Computed values

When InGa5Te4S2 (Cm, #8) is calculated with rVV10, the B0 is 24 GPa. We ran PBEsol on CaMgC3 (Pmn2_1, #31) and found that its B0 is 75 GPa. When MgZr3 (R-3m, #166) is calculated with PBEsol, the B0 is 77 GPa. We ran MACE-MPA-0 (machine-learned potential) on MoWRu4Ni4 (Amm2, #38) and found that its B0 is 257 GPa. We ran SevenNet-l3i5 (machine-learned potential) on Mg4TiIn (Amm2) and found that its B0 is 38 GPa. We ran PBEsol on Co2Se3 (cobalt sesquiselenide) (R-3c, #167) and found that its B0 is 133 GPa. When Cu3IrIn8 (Pm-3m) is calculated with PBEsol, the B0 is 80 GPa. When PdAgZnIn (F-43m) is calculated with PET-OMat-S (machine-learned potential), the B0 is 98 GPa. We ran r2SCAN on CaSnN2 (R-3m, #166) and found that its B0 is 158 GPa. We ran PET-OMat-S (machine-learned potential) on SrNiCu2 (R3m, #160) and found that its B0 is 60 GPa. When Y2PtAs2 (P6_3mc, #186) is calculated with r2SCAN, the B0 is 101 GPa. When Y4InGa3Al8 (I4/mmm, #139) is calculated with PBEsol, the B0 is 77 GPa. We ran PET-OMat-S (machine-learned potential) on Mg2CuInS4 (I-42m, #121) and found that its B0 is 60 GPa. When Sc3Pt2Ga3 (P-62m) is calculated with MACE-MPA-0 (machine-learned potential), the B0 is 87 GPa. When CaLa2Ir (R-3m, #166) is calculated with r2SCAN, the B0 is 25 GPa. When Cs3TaS2Se2 (Fmm2, #42) is calculated with PBEsol, the B0 is 16 GPa.